DFT results

amorphous MoO3 slab with a surface OH density of 4.1 per nm², modeling the native oxide on molybdenum, reaction Ru(tmm)(CO)3 → Ru(tmm)(CO)2* + CO (Ru(tmm)(CO)3 = tricarbonyl(trimethylenemethane)ruthenium) at a full inhibitor layer of aniline (bound by aniline + OH* → C6H6N* + H2O; 2.7 per nm²), less one molecule per cell,, 1.46 nm² supercell, gas pressure 10 Pa by transition-state theory on r2SCAN+rVV10 (remark: not checked against measurements; a structure isn't fully relaxed; one patch of a glass that a learned potential made; with estimated vibrations) -> Arrhenius-form activation energy for release of the gaseous product from the surface at 250 °C 0.15 eV, log10 of the prefactor of desorption of the gaseous product in s⁻¹ at 250 °C 14.2, log10 k_des (k_des in s⁻¹) for the gaseous product at 250 °C 12.7
non-crystalline HfO2 with 6.7 surface OH groups per square nanometer, reaction [C6H6N]* + GaCl3 → Cl* + [C6H6N]GaCl2 at a full inhibitor layer of aniline (bound by aniline + OH* → C6H6N* + H2O; 4.2 per nm²), 1.19 nm² supercell, gas pressure 10 Pa by transition-state theory on rev-vdW-DF2//r2SCAN+rVV10 (remark: not checked against measurements; in the adsorbed product the ligand only bridges to the surface; one patch of a glass that a learned potential made; with estimated vibrations) -> Arrhenius-form activation energy for release of the gaseous product from the surface at 250 °C 0.86 eV, log10 k_des (k_des in s⁻¹) for the gaseous product at 250 °C 11.3
amorphous SiO2 with 4.1 OH per nm², reaction [C2H3O2]* + CoCp(CO)2 → [C2H3O2]Co(C5H5)(CO)* + CO (CoCp(CO)2 = dicarbonyl(cyclopentadienyl)cobalt) at a full inhibitor layer of acetic acid (bound by AcOH + OH* → C2H3O2* + H2O; 3.4 per nm²), less one molecule per cell,, 1.45 nm² cell, gas at 10 Pa by transition-state theory on rev-vdW-DF2//r2SCAN+rVV10 (remark: not checked against measurements; a structure isn't fully relaxed; one patch of a glass that a learned potential made; the slab has a lower form; with estimated vibrations) -> Arrhenius-form activation energy for release of the gaseous product from the surface at 250 °C 0.20 eV, log10 k_des (k_des in s⁻¹) for the gaseous product at 250 °C 12.9
hydroxylated rutile SnO2 (110) slab with 4.7 terminal OH/nm² and 4.7 bridging OH/nm², reaction Ru(tmm)(CO)3 → Ru(tmm)(CO)2* + CO (Ru(tmm)(CO)3 = tricarbonyl(trimethylenemethane)ruthenium) at a full inhibitor layer of (dimethylamino)trimethylsilane (bound by SiMe3(NMe2) + H* → SiC3H9* + C2H7N; 2.3 per nm²), less one molecule per cell,, 1.29 nm² supercell, gas pressure 10 Pa by transition-state theory on rev-vdW-DF2//r2SCAN+rVV10 (remark: not checked against measurements; sensitive to the slab's thickness; with estimated vibrations) -> Arrhenius-form activation energy for release of the gaseous product from the surface at 250 °C 0.05 eV, log10 k_des (k_des in s⁻¹) for the gaseous product at 250 °C 12.7
amorphous WO3 with an OH density of 4.1 nm⁻², as a model of native W oxide, reaction C4H10O3P* + H2 → BuPO3H2 + H* at a full inhibitor layer of butylphosphonic acid (bound by BuPO3H2 + OH* → PC4H10O3* + H2O; 1.4 per nm²), 1.46 nm² supercell, gas pressure 10 Pa by transition-state theory on r2SCAN+rVV10 (remark: this method missed its lab check on layers' densities and losses; one patch of a glass that a learned potential made; other bonds change too) -> Arrhenius-form activation energy for release of the gaseous product from the surface at 250 °C 1.14 eV, log10 of the prefactor of desorption of the gaseous product in s⁻¹ at 250 °C 20.6, log10 k_des (k_des in s⁻¹) for the gaseous product at 250 °C 9.6
wurtzite-type CoO(0001) surface with a bridging OH coverage of 5.7 nm⁻² (model of the native oxide of Co), reaction Ru(tmm)(CO)3 → Ru(tmm)(CO)2* + CO (Ru(tmm)(CO)3 = tricarbonyl(trimethylenemethane)ruthenium) at a full inhibitor layer of butylphosphonic acid (bound by BuPO3H2 → PC4H10O3* + H*; 2.8 per nm²), less one molecule per cell,, 1.40 nm² supercell, gas pressure 10 Pa by transition-state theory on optB88-vdW//r2SCAN+rVV10 (remark: not checked against measurements; a product has no bond to the surface, and might desorb; the separated products may be too high; this method nearly closes the oxide's gap; with estimated vibrations) -> Arrhenius-form activation energy for release of the gaseous product from the surface at 250 °C 0.83 eV, log10 k_des (k_des in s⁻¹) for the gaseous product at 250 °C 7.7
clean W(110), reaction [C6H5N]H* + Mo(NtBu)2(NMe2)2 → [C6H5N]Mo(NtBu)2(NMe2)* + HNMe2 (Mo(NtBu)2(NMe2)2 = bis(tert-butylimido)bis(dimethylamido)molybdenum) at a full inhibitor layer of aniline (bound by aniline → C6H6N* + ½ H2; 2.7 per nm²), 1.48 nm² supercell, gas pressure 10 Pa by transition-state theory on optB88-vdW//r2SCAN+rVV10 (remark: not checked against measurements; with estimated vibrations) -> Arrhenius-form activation energy for release of the gaseous product from the surface at 250 °C 0.77 eV, log10 k_des (k_des in s⁻¹) for the gaseous product at 250 °C 9.4
clean Ru(0001), reaction [C3H4F3S]* + Ru(tmm)(CO)3 → [C3H4F3S]Ru(tmm)(CO)2* + CO (Ru(tmm)(CO)3 = tricarbonyl(trimethylenemethane)ruthenium) at a full inhibitor layer of CF3C2H4SH (bound by CF3C2H4SH → C3H4SF3* + ½ H2; 5.7 per nm²), less one molecule per cell,, 1.57 nm² supercell, gas pressure 10 Pa by transition-state theory on rev-vdW-DF2//r2SCAN+rVV10 (remark: not checked against measurements; other bonds change too; the reference layer relaxed to a lower form; the separated products may be too high; with estimated vibrations) -> Arrhenius-form activation energy for release of the gaseous product from the surface at 250 °C 1.56 eV, log10 k_des (k_des in s⁻¹) for the gaseous product at 250 °C -0.4
bare (100) face of TiN, reaction C8H17S* + H2 → OctSH + H* at a full inhibitor layer of 1-octanethiol (bound by OctSH → C8H17S* + ½ H2; 5.6 per nm²), 1.78 nm² supercell, gas pressure 10 Pa by transition-state theory on optB88-vdW//r2SCAN+rVV10 (remark: r2SCAN+rVV10 missed its lab check on layers' densities and losses) -> Arrhenius-form activation energy for release of the gaseous product from the surface at 250 °C 1.62 eV, log10 k_des (k_des in s⁻¹) for the gaseous product at 250 °C 5.4
bare TiSi2 (C54) (001), reaction C6H6N* + H2O → aniline + OH* at a full inhibitor layer of aniline (bound by aniline → C6H6N* + H*; 4.5 per nm²), 1.57 nm² supercell, gas pressure 10 Pa by transition-state theory on r2SCAN+rVV10 (remark: this method missed its lab check on layers' densities and losses; the slab has a lower form) -> Arrhenius-form activation energy for release of the gaseous product from the surface at 250 °C 1.52 eV, log10 of the prefactor of desorption of the gaseous product in s⁻¹ at 250 °C 18.4, log10 k_des (k_des in s⁻¹) for the gaseous product at 250 °C 3.7
clean Cu(111), reaction C12H28NSi* + H2O → SiMe2(nOct)(NMe2) + OH* at a full inhibitor layer of (dimethylamino)dimethyl(octyl)silane (bound by SiMe2(nOct)(NMe2) → SiC12H28N* + ½ H2; 1.3 per nm²), 1.48 nm² supercell, gas pressure 10 Pa by transition-state theory on r2SCAN+rVV10 (remark: this method missed its lab check on layers' densities and losses) -> Arrhenius-form activation energy for release of the gaseous product from the surface at 250 °C 1.66 eV, log10 of the prefactor of desorption of the gaseous product in s⁻¹ at 250 °C 19.5, log10 k_des (k_des in s⁻¹) for the gaseous product at 250 °C 3.6
disordered RuO2 layer on Ru(0001), with 3.8 OH per nm² (a model of ruthenium's native oxide), reaction O-H* + Hf(NEtMe)4 → O-Hf(NEtMe)3* + HNEtMe (Hf(NEtMe)4 = tetrakis(ethylmethylamido)hafnium), 1.57 nm² cell, gas at 10 Pa by transition-state theory on optB88-vdW//r2SCAN+rVV10 (remark: not checked against measurements; a lower, reacted state exists; assumes that the by-product leaves before the product settles; its electronic state is in doubt; one patch of a glass that a learned potential made; with estimated vibrations) -> Arrhenius-form activation energy for release of the gaseous product from the surface at 250 °C 1.43 eV, log10 k_des (k_des in s⁻¹) for the gaseous product at 250 °C 1.2